We ran DD-PBE0 on r2SCAN+rVV10 geometries on a periodic stack of TiO$_{2}$ and ZrO$_{2}$ (001) layers sharing one rutile lattice (7 and 1 cation planes in turn, stress-free, space group Pmna) (remark: not checked against measurements) and found that its calculated band gap is 3.2 eV.